Simulation summary

Formula  Space group  Theory  Remark  Energy of mixing from Pd4SiGe3 and Pt4SiGe3 in the I4mm structure [meV/atom]
Pd2Pt2SiGe3  I4mm  rSCAN  doubtful: it includes the strain energy of another functional's geometry  4.038